{"formula": "Ti2Al2N", "sg": "#166", "xc": "PBEsol+DMFT", "largest lasting moment of a d shell in the paramagnet [μB]": 0.119, "largest instantaneous moment of a d shell [μB]": 1.553, "mass enhancement of the quasiparticles": 1.133}
{"formula": "Ba2NiPtRu2Ge4", "sg": "#115", "case": "superlattice with 2/2 periodicity", "xc": "r²SCAN", "formation energy [eV per atom]": -0.62}
{"formula": "ordered Al2Se1.5S0.5Te", "sg": "#8", "xc": "SevenNet-l3i5 (machine-learned potential)", "volume [Å³ per atom]": 29.2}
{"formula": "Hf2CoPd", "sg": "#38", "xc": "PET-OMat-S (machine-learned potential)", "shear modulus (Hill average) [GPa]": 37.38, "Young's modulus (Hill average) [GPa]": 103.6, "highest zone-centre vibration of the computed cell [cm⁻¹]": 187.4, "Poisson's ratio (Hill average)": 0.386, "longitudinal speed of sound in a polycrystal [km/s]": 4.010, "transverse speed of sound in a polycrystal [km/s]": 1.727}
{"formula": "chalcopyrite MgSiP2", "sg": "I-42d", "xc": "SCAN+rVV10", "formation energy [eV per atom]": -0.52}
{"formula": "MnPd4Ni3", "sg": "#139", "xc": "vdW-DF2", "remark": "doubtful: it includes the strain energy of another functional's geometry", "formation energy [eV per atom]": 0.09}
{"formula": "NbCuNi", "sg": "#74", "case": "superlattice with 1/1 periodicity", "xc": "PBEsol", "mean distance from Ni to its 6 nearest neighbours [Å]": 2.399}
{"formula": "MgZnS2", "sg": "P3m1", "case": "1 + 1 superlattice", "xc": "HSE06", "mean electron effective mass [electron masses]": 0.22}
{"formula": "CrFe2Co", "sg": "#119", "xc": "PBEsol", "remark": "doubtful", "volume [Å³ per atom]": 10.3}
{"formula": "ordered Zr0.5Hf0.5Si", "sg": "#31", "xc": "r²SCAN", "formation energy [eV per atom]": -0.92}
{"formula": "Na2ZnFeF6", "sg": "#38", "case": "superlattice with 2/2 periodicity", "xc": "WC", "largest spin moment on one atom [μB]": 3.643}
{"formula": "3R-niobium disulfide", "xc": "LDA", "density of states within about 0.4 eV of the Fermi level [states/eV per atom]": 0.706}
{"formula": "RbBrF", "sg": "#139", "xc": "HSE06", "calculated band gap [eV]": 3.69}
{"formula": "TaTiCo2", "sg": "#123", "case": "superlattice with 1/1 periodicity", "xc": "EAM (force field)", "volume [Å³ per atom]": 14.1}
{"formula": "ordered Hf0.5Ti0.5In0.5Al0.25Ga0.25", "sg": "#25", "case": "superlattice with 1/1 periodicity", "xc": "PET-OMat-S (machine-learned potential)", "formation energy [eV per atom]": -0.28}
{"formula": "ordered Cs0.5Rb1.5PtBiSb", "sg": "#38", "case": "superlattice with 1/1 periodicity", "xc": "PBEsol", "mean electron effective mass [electron masses]": 0.15}